When the (102) surface of Mg4TeSe2S in I-42m is calculated with r2SCAN, the γ_surf is 0.5 J m⁻².

We ran r2SCAN+rVV10 on the (11-1) surface of ZnSnSbP in Cc and found that its γ_surf is 0.7 J m⁻².

When the (113) facet of Sc₃Ni₃Al in #63 (spin polarization neglected) is calculated with r2SCAN, the γ_surf is 1.7 J m⁻².

When the (110) facet of orthorhombic zinc tin nitride in #33 is calculated with r2SCAN+rVV10 (remark: may be polar), the γ_surf is 1.8 J m⁻².

We ran r2SCAN on the (110) surface of Au in Fm-3m and found that its γ_surf is 1.0 J m⁻². In experiments on Au (fcc, Fm-3m), the mean surface energy is 1.4 J/m².

We ran r2SCAN on the (101̄1) facet of Li₄MgGe in #191 and found that its γ_surf is 0.7 J m⁻².

We ran r2SCAN on the (104) facet of LuIrPtSi₂ in #129 and found that its γ_surf is 1.8 J m⁻².

We ran r2SCAN on the (210) facet of LiCuO in #139 and found that its γ_surf is 0.6 J m⁻².

We ran r2SCAN on the (311) facet of LiSiB in #216 (remark: may be polar) and found that its γ_surf is 2.0 J m⁻².

When the (100) surface of HfSnO4 in Cmmm is calculated with r2SCAN, the γ_surf is 1.2 J m⁻².

We ran r2SCAN on the (01-11) surface of Th2Mn2Co15 in R-3m and found that its γ_surf is 2.2 J m⁻².

We ran r2SCAN on the (101̄7) facet of ThUC₂ in #166 and found that its γ_surf is 1.5 J m⁻².

We ran r2SCAN+rVV10 on the (0001) surface of Sb2TeI in R-3m and found that its γ_surf is 0.1 J m⁻².

When the (102) facet of Al₂BiSb in #122 is calculated with r2SCAN+rVV10, the γ_surf is 0.7 J m⁻².

When the (001) facet of Pt₅AgSi in #123 is calculated with r2SCAN, the γ_surf is 1.6 J m⁻².

When the (101) surface of SrZnAsF in P4/nmm is calculated with r2SCAN+rVV10, the γ_surf is 0.8 J m⁻².

We ran r2SCAN on the (100) facet of calcium lanthanum sulfide in #122 (differently terminated) and found that its γ_surf is 0.7 J m⁻².

When the (111) surface of CaF2 in Fm-3m is calculated with r2SCAN, the γ_surf is 0.5 J m⁻². Experiment gives it a surface energy of 0.45 J/m² (single crystal, (111) face, low temperature, cleavage).

We ran r2SCAN on the (102̄) facet of double perovskite LiLa₂NbO₆ and found that its γ_surf is 0.9 J m⁻².

When the (10-10) surface of Zr5Sn3 in P63/mcm is calculated with r2SCAN, the γ_surf is 1.6 J m⁻².

When the (130) surface of CdSbP in I212121 is calculated with r2SCAN, the γ_surf is 0.5 J m⁻².

When the (401̄) facet of SiTeS in #12 is calculated with r2SCAN+rVV10, the γ_surf is 0.1 J m⁻².

We ran r2SCAN on the (131) facet of CrB-type tantalum monoboride and found that its γ_surf is 3.6 J m⁻².

We ran r2SCAN on the (100) facet of Mn₂₃C₆ in #225 and found that its γ_surf is 2.0 J m⁻².